Calculated properties

Ba2LaBiO6 in C2/m, -1.5% uniaxial strain along [010] / DFT-HSE06 / mean atomic volume 17 A^3/atom
Mg-Cu-Al-Zn compound Mg₈Cu₂AlZn in #89 / MS-PBEl / mean atomic volume 19 A^3/atom
titanium oxide Ti₆O in #162, +3.6% uniaxial strain along [0001], other dimensions held / DFT-r2SCAN / average nearest-neighbour interatomic distance 2.111 Å / minimum first-shell coordination distance d_min of O 2.111 Å / maximum distance from O to its first-shell neighbors 2.111 Å
Mo3Ru2Ni in P-6m2 / DFT-PBEsol / electronic DOS in a window of about ±0.2 eV centered on the Fermi energy 0.852 states/eV per atom / VRH shear modulus G 110.5 GPa / E_Hill 293.4 GPa / elastic constant C11 421.7 GPa / elastic constant C12 242.6 GPa / elastic constant C13 178.8 GPa
NbMo₂Se₂Te₄ in #156, at 1.5 GPa / rVV10 / electronic DOS in a window of about ±0.2 eV centered on the Fermi energy 0.513 states/eV per atom
Al₃P₂As in #119 / GFN1-xTB (tight binding) / elastic constant C44 45.49 GPa / Poisson's ratio (Voigt–Reuss–Hill average) 0.285 / theoretical Vickers hardness (H_v, empirical model) 5.250 GPa / polycrystalline longitudinal elastic wave velocity v_l 6.416 km/s / transverse wave speed c_T in a polycrystalline solid 3.518 km/s / Debye temperature derived from elastic moduli 420.2 K
MgPbSn₄SeS₅ in #6 / DFT-PBEsol / E_form -0.6 eV/atom
ordered Mg₀.₇₅Zn₀.₂₅O in #166, +1.6% uniaxial strain along [1-100] / PET-MAD-S 1.6+D3(BJ) (machine-learned potential) / lattice thermal conductivity at room temperature, averaged over x, y and z 12.16 W m⁻¹ K⁻¹ / basal-plane (⊥ c) lattice thermal conductivity at room temperature 14.88 W m⁻¹ K⁻¹ / lattice thermal conductivity in the c direction at room temperature 6.723 W m⁻¹ K⁻¹ / Tr(κ_L)/3 at room temperature with zero isotopic mass variance 12.70 W m⁻¹ K⁻¹
Ca-Y-Ag-Au compound CaY₂Ag₂Au in #107 / optB88-vdW / calculated electronic band gap 0.0 eV
Sn₂TeSe₄S₂ in #5 / rVV10 (remark: doubtful: the gap is so narrow that the bands may be crossed or inverted) / calculated smallest direct gap 0.961 eV
francium gold chloride Fr₂AuCl₅ in #123, on the lattice of Fr2CuCl5 / DFT-r2SCAN / electronic DOS in a window of about ±0.2 eV centered on the Fermi energy 0.473 states/eV per atom
Zr-Pt-Ni-Zn compound Zr₃PtNi₂Zn₃ in #189 / DFT-PBEsol / electronic DOS in a window of about ±0.2 eV centered on the Fermi energy 0.714 states/eV per atom
Ba2Sb2O7 in Imma / DFT-HSE06 / lowest zone-center optical phonon frequency (negative if imaginary) 38.19 cm^-1
lutetium gold gallium sulfide LuAu₂GaS₄ in #82 / DFT-r2SCAN (remark: doubtful) / relative permittivity ε_r (electronic contribution, averaged over directions) 7.388 / polarization-averaged long-wavelength refractive index 2.718
silver lithium iodide Ag₄LiI₅ in #166 / PET-OMat-S (machine-learned potential) / E_form -0.5 eV/atom
Sn3SeS5 in P3m1 / r2SCAN+D3(BJ) (remark: without LO-TO splitting) / maximum zone-center phonon frequency (no LO-TO splitting) 357 cm^-1